Computed values

crystal  symmetry  system  functional  remark  result  measured
MoIr2(1 0 0) slab  Pnma  4.8 Å thin film  r2SCAN meta-GGA  -  surface energy 3.0 J/m²  -
ZrRh3B  Pm-3m  Pd substituting for Rh, 1 in 24  BLYP  doubtful: it includes the strain energy of another functional's geometry  substitution energy 0.9 eV  -
BaI4(1 0 0) slab  P-1  17.2 Å thin film  optB88-vdW  -  electron affinity 4.4 eV  -
PuRh3  Pm-3m  -  HSE06 hybrid DFT  -  density of states within about 0.2 eV of the Fermi level 1.594 states/eV per atom; mean Fermi velocity 2.819 10⁵ m/s  -
MgGa5  C2/m  (100) surface, 9.1 Å film  DFT (PBEsol)  -  surface energy 0.7 J/m²  -
IrNi2(0 0 1) slab  I4/mmm  5.1 Å thin film  r2SCAN+rVV10  -  work function 4.9 eV  -
Ba3RuN3  P63/m  neutral N interstitial, 28-atom cell, from the pure elements  HSE06 hybrid DFT  doubtful: it includes the strain energy of another functional's geometry  formation energy 0.1 eV  -
IrPdCoNiSi2  Pmm2  -  r2SCAN meta-GGA  -  bulk modulus 238 GPa  -
Ti4Nb4Rh  I4/mmm  (100) surface, 9.6 Å film  HSE06 hybrid DFT  -  work function 3.3 eV  -
hcp silver(10-11) slab  -  10.9 Å thin film  r2SCAN meta-GGA  -  surface energy 1.0 J/m²  Ag (Fm-3m): mean surface energy 1.14 J/m² (crystal-vapor)
InGa2Sn  P4/nmm  (101) surface, 4.1 Å film  HSE06 hybrid DFT  doubtful  work function 4.3 eV  -
B2 VRu  -  As-on-vanadium substitution, 1 out of 16  PET-OMat-S (machine-learned potential)  -  substitution energy -0.4 eV  -